{"formula": "β-Si3N4", "case": "interstitial arsenic diffusion, 1+ charge state", "xc": "CCSD(T) embedded in RPA+", "remark": "In this method r2SCAN's two structures are level within 0.03 eV, so they probably aren't its own minimum and saddle, and its own barrier may be higher; this method missed its lab check", "migration barrier (along [0 0 1]) [eV]": 0.02}
{"formula": "HfO2", "case": "Ar migration by the interstitial mechanism, polar orthorhombic, charge 0", "xc": "r2SCAN", "remark": "this method missed its lab check", "migration barrier (along [1 0 0]) [eV]": 1.58}